- Pt4Ni3Ga in I4/mmm: PBEsol elastic constant C13 202.6 GPa, elastic constant C33 301.4 GPa, elastic constant C44 114.2 GPa, maximum local spin moment 0.636 Bohr magnetons, Voigt-Reuss-Hill Poisson ratio ν_VRH 0.334, polycrystalline longitudinal sound velocity 4.740 km/s
- NbW2Ge2Si4(110) surface in I4mm, no. 107, 6.9 Å thin film: HISS electronic DOS in a window of about ±0.2 eV centered on the Fermi energy 0.470 states/eV per atom
- LiSrBi in P4/nmm, no. 129, Zn(Li), substituted fraction x = 1/8: r2SCAN length of lattice vector a 4.836 Å, unit-cell parameter c 7.536 Å, ⟨d⟩ from the doped site to its 4 NNs 2.956 Å, per-atom volume change ΔV/V0 -0.164 %
- Mg3ZrIr4 in P4/mmm, neutral Mg vacancy (site 1 of 3), 32-atom cell: PBEsol electronic DOS in a window of about ±0.4 eV centered on the Fermi energy 0.524 states/eV per atom
- magnesium telluride in R3m, no. 160, P(Te) (site 3 of 3), substituted fraction x = 1/12: r2SCAN (remark: doubtful: the moment doesn't fit the electron count, so bands are partly filled on this k-mesh) net spin magnetic moment per cell 0.851 Bohr magnetons, maximum local spin moment 0.273 Bohr magnetons
- VPd in P4/nmm, no. 129: PET-OMat-S (machine-learned potential) atomic volume 14 Å³/atom
- potassium hexafluoroplatinate(V) in R-3m, no. 166, Sr(K), x_Sr = 12.5%: r2SCAN length of lattice vector a 7.465 Å, unit-cell parameter c 7.254 Å, ⟨d⟩ from the doped site to its 12 NNs 2.702 Å, per-atom volume change ΔV/V0 -1.428 %
- Ag2In3(100) surface in P4/mbm, no. 127, 7.5 Å thin film: PET-OMat-S (machine-learned potential) γ_surf 0.4 J/m2
- La3Pt2Cu4 in C2/m, no. 12: MACE-MPA-0 (machine-learned potential) (remark: without LO-TO splitting) highest Γ-point phonon frequency 192 1/cm
- stishovite (silicon(IV) oxide), (100) surface, 6.3 Å thin film: PBEsol electron affinity χ 4.1 eV [observed: SiO2 (phase not stated): electron affinity = 0.9 eV]
- H8CdCuO4Cl4 in P-1, no. 2, neutral Vac(O) (3-fold site), simulation box of 36 atoms: r2SCAN computed largest energy gap near the Fermi level 2.545 eV, computed HOMO-LUMO gap 1.178 eV
- Ni8Al(001) surface in I4/mmm, no. 139, 5.2 Å thin film: HSE06 (remark: doubtful: the run may have ended in a false, metastable or unconverged electronic or spin state) electronic DOS in a window of about ±0.2 eV centered on the Fermi energy 0.193 states/eV per atom, near-EF spin polarization -0.81 %, maximum local spin moment 1.050 Bohr magnetons
- Na3HgF6 in R3, Au substituting for Hg, 1 in 4: PBEsol substitution energy E_sub -0.4 eV
- LaFBrI in R3m, no. 160: r2SCAN+D3(BJ) length of lattice vector a 4.250 Å, unit-cell parameter c 22.42 Å
- Fe4PtNi(110) surface in Pmmm, no. 47, 8.3 Å thin film: HSE12s WF 4.6 eV
- TiV in P4/nmm: PBEsol (remark: without LO-TO splitting) highest Γ-point phonon frequency 256 1/cm